K<sub>2</sub>Zn<sub>6</sub>O<sub>7</sub> (Pnnm, orthorhombic) by r2SCAN -> E<sub>form</sub> -1.60 eV per atom
YHf<sub>3</sub>N<sub>4</sub> (C2/m, monoclinic) by r2SCAN, with independent particles -> imaginary refractive index k of the film at 365 nm 0.52, n<sub>film</sub>(365 nm) 1.48